{"formula": "gold diffusion along the Σ5 (210)[001] symmetric tilt grain boundary in fcc rhodium", "xc": "RPBE", "remark": "the same calculation in r2SCAN missed its lab check", "energy change on segregation from the lowest-energy site in bulk Rh (negative if energetically favourable) [eV]": -0.72}